{"compound": "Sc6In2N", "space_group": "#225", "system": "(111) facet, 15.4 Å thick film", "method": "r2SCAN+SOC", "remark": "doubtful: it includes the strain energy of another functional's geometry", "surface energy [J/m²]": 1.28}
{"compound": "Pb4Cd2Se3Te3", "space_group": "#8", "method": "HSE06", "calculated widest gap near the Fermi level [eV]": 0.874, "calculated gap between filled and empty levels [eV]": 0.874}
{"compound": "NaCrF6", "space_group": "#225", "system": "Sr substitutional on Na (Sr_Na), 1 in every 4 substituted", "method": "r²SCAN", "remark": "doubtful", "spin polarisation near the Fermi level [%]": 100, "net spin moment of the cell [μB]": 5}
{"compound": "Y2PdGa7", "space_group": "#115", "system": "Al substitutional on Ga (Al_Ga) (site 2 of 5), 1 in every 28 substituted", "method": "HSE06", "substitution energy [eV]": -0.03}